Simulation summary

r²SCAN predicts that an H on metal at an O vacancy holding two H (charge +2) in amorphous In-Ga-Zn oxide (In:Ga:Zn = 2:1:1) (remark: such values missed their lab check, which had only other elements; a learned potential made the glass; some sites include a lasting rearrangement of the glass) has a ²H nuclear quadrupole coupling constant C_Q (mean absolute value, 7 sites) of 0.052 MHz, a lowest absolute value of C_Q(²H) across 7 sites of 0.027 MHz, a max abs(C_Q) for ²H over 7 sites of 0.084 MHz and a ²H NQCC (C_Q) magnitude scatter (1σ, N = 7 sites) of 0.024 MHz.